crystal, space group, system, theory, remark, result, measured
SrInAlS4, P4/nbm, -, GW (G₀W₀@r²SCAN), -, calculated min. direct gap 4.235 eV, -
Li2Ge2Te3, C2/m, -, LDA, -, optical transition energy (median) 1.973 eV, -
LaPd6As, P4/mmm, -, OFR2, -, mean atomic volume 17 Å3/atom, -
SrAu4Bi4, I4/m, -, PET-OMat-S (machine-learned potential), -, incompressibility 36 GPa, -
CuVO3, Im-3, -0.8% biaxial strain in the (111) plane, PBEsol+DMFT, -, largest persistent d-electron local moment in the paramagnet 0.634 μ_B; largest instantaneous d-electron local moment 1.536 μ_B; quasiparticle mass enhancement factor m*/mb 3.141, -
Mg4HgPbSe4Te2, Cm, -3% biaxial strain in the (010) plane, rSCAN, -, direction-averaged hole mass mh (harmonic mean) 1.249 m_e, -
Pb2HfTiO6, P4/mmm, -, rSCAN, -, direction-averaged hole mass mh (harmonic mean) 0.468 m_e, -
Ba2TaMoO6, Fm-3m, at 10 GPa, PET-OMat-S (machine-learned potential), -, mean atomic volume 14 Å3/atom, -
SeO2, P42/mbc, -, HSE06+D3, -, a 8.418 Å; unit-cell parameter c 5.059 Å; mass density 4.112 g/cc; average nearest-neighbor distance ⟨dNN⟩ 1.679 Å, "a = 8.35, c = 5.08 Å (selenolite, 299 K, X-ray diffraction), density 4.161 g/cm³ (selenolite, tetragonal, 299 K, X-ray diffraction)"
BaAgPO4, I-4, -, MGGAC, -, optical transition energy (median) 11.61 eV, -
CrIr4Rh2Pd, P-4m2, -, PBEsol, -, magnetic moment 0.0 Bohr magnetons per atom, -
Ta3TiMn8W4, Pm-3m, -, r²SCAN, -, calculated E_gap 0.0 eV, -
KAg2PCl6, R3, -, r²SCAN, -, calculated E_gap 2.9 eV, -
TaAu3, Pmmn, -, LDA, -, mean density of states in a window of roughly ±0.4 eV centred on EF 0.398 states/eV per atom, -
Y2Zr2BiSb, I4mm, -, PBEsol, -, mean density of states in a window of roughly ±0.4 eV centred on EF 0.890 states/eV per atom; relative energy E_rel (reference: Cmcm ordering) -2.628 meV/atom, -
Pt4CuZn3, I4/mmm, +1.5% biaxial strain in the (110) plane, r²SCAN, -, a 4.022 Å; unit-cell parameter c 14.11 Å; mass density 15.14 g/cc; average nearest-neighbor distance ⟨dNN⟩ 2.672 Å; shortest bond length from Pt to its first coordination sphere 2.671 Å; d_max from Pt to its first coordination shell 2.882 Å, -
Ga5Al3PSb7, Pmm2, -, PBEsol, doubtful: the gap is so narrow that the bands may be inverted, direction-averaged hole mass mh (harmonic mean) 0.080 m_e, -
RuCoCuAl, P4mm, +4.5% shear strain between [001] and [110], MVS, -, mean density of states in a window of roughly ±0.2 eV centred on EF 0.852 states/eV per atom; Fermi-surface average of vF 3.126 10⁵ m/s; spin polarization near EF -69.78 %; largest atomic spin magnetic moment 1.462 μ_B, -
Sr2CdZnO2Se2, P3m1, -, vdW-DF-cx, -, electron effective mass 0.18 m_e, -
CaBi2ZrO6, R3, -, MACE-MPA-0+D3(BJ) (machine-learned potential), -, incompressibility 96 GPa, -
Hf2ZrMoO8, P-42m, -, MACE-MPA-0 (machine-learned potential), without LO-TO splitting, ω_max(Γ) 684 cm-1, -
Mo3Mg, Pm-3n, on the lattice of Mo3Zn, r²SCAN, -, Poisson's ratio from the Hill-averaged bulk and shear moduli 0.319; polycrystalline longitudinal sound velocity 6.648 km/s; transverse acoustic velocity vT in polycrystalline form 3.425 km/s; elastic Debye temperature θD 463.4 K, -
Ta2AuNiCu2In2, P-4m2, -, PBEsol, -, formation enthalpy 0.1 eV atom⁻¹, -
Nb2Ag, P4/nmm, -, r²SCAN, -, mean atomic volume 18 Å3/atom, -